{"compound": "bixbyite In₂O₃", "system": "tin atom occupying an indium lattice site complexed with the oxygen self-interstitial (Sn(In)–Oᵢ), charge 0, spin 1/2, on the In site with 6 O at a mean 2.19 Å, about C1 symmetry, nucleus: In with 6 O at 2.09 to 2.21 Å, 3.84 Å from the atom with the most spin", "method": "DD-PBE0 on HSE06 geometries", "remark": "this charge is never the stable one; the isotropic part lacks core polarization", "isotropic hyperfine coupling constant a_iso for ¹¹⁵In [MHz]": -39.7, "¹¹⁵In anisotropic HF coupling A_aniso (A∥ = A_iso + 2A_aniso) [MHz]": 3.88}